an O vacancy near the interface of amorphous HfO2 on monolayer WSe2, 6.3 Å into the amorphous HfO2 from interface 2, at a site bonded to 3 Hf, Fermi level at the VBM of monolayer WSe2, against O2 molecules by r²SCAN+rVV10 (remark: one site in one model; the defect moves or rebonds away from this site; not converged with the cell's size; a lower structure may be missing; not checked against measurements) => formation energy (charge +2) 2.24 eV
O adatom on free-standing monolayer 2H-WTe2 by HSE06 hybrid DFT (remark: the same atoms are lower as another defect; such sites, shapes and spins missed their lab check) => height of the O atom above the sheet's outer atomic plane (charge -1) 1.51 Å, Bader charge of the O atom (charge -1) -1.12 e
Al4Ca in I4/mmm, Ca(Al), Al(4d) site by r²SCAN + defect scattering theory (remark: not checked against measurements) => residual resistivity in the dilute limit (averaged over directions) 15.1 μΩ cm per at.%, residual resistivity in the dilute limit (along a) 10.5 μΩ cm per at.%, residual resistivity in the dilute limit (along c) 24.3 μΩ cm per at.%
diamond cubic silicon, Ga(Si)–V(Si) center, charge 0, spin 1/2, about Cs symmetry, nucleus: Si with 4 Si at 2.36 Å, 5.91 Å from the atom with the most spin, mean of 2 alike by PBEsol on HSE06 geometries (remark: the isotropic part lacks core polarization) => isotropic ²⁹Si hyperfine coupling a -13.1 MHz, axial ²⁹Si hyperfine coupling b (A∥ = a + 2b) -1.91 MHz
fluorinated silica glass (SiOF) at 7 at.% F (simulated as Si36F8O68), reaction Si-F + H2O → Si-OH + HF of one molecule with one Si-F bond, one 1.58 Å bond taken as typical, bond lengths at the attacked Si: 1.58 Å to F and 1.60, 1.61, 1.61 Å to O, outgoing F attached to 1 Si by r²SCAN+rVV10 (remark: the glass is a bond-switching model) => zero-point correction to the energy of the molecule beside the bond before it reacts (relative to the free gas and the empty glass) 0.11 eV, zero-point correction to the transition-state energy (relative to the free gas and the empty glass) -0.01 eV, zero-point correction to the reaction energy (from the free gas and the empty glass, with the by-product removed to the gas) -0.01 eV
amorphous In-Ga-Zn oxide (In:Ga:Zn = 1:4:1), In atom (bonded to 5 O; to 6 O without the defect; 2.50 Å from the defect) at an O vacancy holding one H (charge +1; as H on metal; the missing O was bonded to 1 In and 2 Ga; nearest metals Ga at 1.9 Å, In at 2.5 Å, Ga at 2.9 Å, Ga at 2.9 Å and Ga at 3.3 Å) by r2SCAN meta-GGA (remark: not checked against measurements; a learned potential made the glass; without the cell's charged background, about 0.2 eV higher per unit of positive charge; with the core hole its sign may differ) => initial-state In 1s binding-energy shift (relative to its element's mean in the defect-free film) 0.02 eV, initial-state In 1s binding-energy shift (relative to the same atom without the defect) 0.29 eV
the second intermediate in the aqueous cleavage of the Y-O bond of YCl2(H2O)-OY(OH)2(H2O) (a cluster model of Y2O3) by H2O2 (keeping its O-O bond), 3 further explicit waters, etchant at 1 mol/L, a path on which the metal first binds the new group; at this point: with the bond whole and a new group other than water on the metal by ωB97M-V/SMD//B3LYP-D4 => Y-O Wiberg bond order (bond to the leaving group) 0.36, intrinsic atomic orbital charge on the central Y 1.18 e, intrinsic atomic orbital charge on the leaving O -0.82 e
OH⁺ + MgI + 2e⁻ fragmentation channel of gas-phase MgI(OH) under electron impact by B2GP-PLYP-D3(BJ)//ωB97X-D3(BJ) (remark: not checked against measurements) => thermochemical threshold energy at 0 K 17.47 eV
amorphous InGaZnO_x (In/Ga/Zn molar ratio 2/1/2), O atom (bonded to 2 In and 1 Zn; 3.24 Å from the defect) at an O vacancy (charge 0; the missing O was bonded to 1 In, 1 Ga and 1 Zn; nearest metals Zn at 1.7 Å, In at 1.8 Å, Ga at 2.4 Å, Zn at 2.9 Å and In at 3.2 Å) by LAK on r²SCAN geometries (remark: such values missed their lab check; a learned potential made the glass) => quadrupole coupling C_Q of ¹⁷O 5.22 MHz
alpha-quartz SiO2 in P3221, B on Si's site next to B on Si's site, charge -1, C1 symmetry, local vibrational mode: the 2nd highest of 3, shared by the defect's B and B, in a phonon gap by PBEsol at r²SCAN's lattice (remark: its lab check passed, but had no case like this; may lie within the host's longitudinal optical band) => harmonic wavenumber 875 cm-1
polar orthorhombic (Pca21) Hf0.5Zr0.5O2 with Gd on 6.25% of the cation sites and compensating vacancies on 1.56% of the O sites, film orientation (001), biaxial strain -3%, alloy model: one Hf15Zr15Gd2O63 SQS, domain state: single, tensor axes: 1 = long axis, 3 = P direction from the fluorite reference by r²SCAN+rVV10 (remark: not checked against measurements) => elastic constant C11 453 GPa, elastic constant C22 373 GPa, elastic constant C33 417 GPa, elastic constant C23 150 GPa, elastic constant C13 149 GPa, elastic constant C12 211 GPa
amorphous InGaZnO_x (In/Ga/Zn molar ratio 3/1/1), In atom (bonded to 6 O; 2.79 Å from the defect) at interstitial H (charge +1; as a hydroxyl; nearest metals In at 2.6 Å, Zn at 2.7 Å, In at 2.7 Å, Ga at 2.7 Å and In at 2.8 Å) by r2SCAN meta-GGA (remark: not checked against measurements; a learned potential made the glass; without the cell's charged background, about 0.2 eV higher per unit of positive charge; with the core hole its sign may differ) => initial-state In 1s binding-energy shift (relative to its element's mean in the defect-free film) 0.79 eV, initial-state In 1s binding-energy shift (relative to the same atom without the defect) 0.19 eV